{"compound": "Ta5CuAl4", "space_group": "P4/mmm", "method": "SevenNet-l3i5 (machine-learned potential)", "bulk modulus [GPa]": 167}
{"compound": "Na2PdNiH6", "space_group": "P-3m1", "method": "r2SCAN", "bulk modulus [GPa]": 37}
{"compound": "LuGe", "space_group": "Cmcm", "method": "HISS", "bulk modulus [GPa]": 91}
{"compound": "Cr2CdC", "space_group": "R3m", "system": "on the lattice of Cr2AlC", "method": "r2SCAN", "bulk modulus [GPa]": 288}
{"compound": "CrHg3", "space_group": "I4/mmm", "method": "LDA", "remark": "not the ground state", "bulk modulus [GPa]": 85}
{"compound": "LiMgPtPb", "space_group": "F-43m", "method": "r2SCAN", "bulk modulus [GPa]": 81}
{"compound": "Y2CF2", "space_group": "P-3m1", "method": "SevenNet-0 (machine-learned potential)", "bulk modulus [GPa]": 123}
{"compound": "Mn3Pt", "space_group": "Pm-3n", "method": "PET-OMat-S (machine-learned potential)", "remark": "not the ground state", "bulk modulus [GPa]": 336, "experiment": "Mn3Pt (Pm-3m): bulk modulus = 111 GPa"}
{"compound": "B2S3", "space_group": "P3_121", "method": "LDA", "bulk modulus [GPa]": 37}
{"compound": "Zr3Mn2Pd", "space_group": "P4/mmm", "method": "MACE-MPA-0 (machine-learned potential)", "bulk modulus [GPa]": 118}
{"compound": "YPd", "space_group": "Pnma", "method": "PBEsol", "bulk modulus [GPa]": 93}
{"compound": "NiBiO4", "space_group": "I41md", "method": "MACE-MPA-0 (machine-learned potential)", "bulk modulus [GPa]": 102}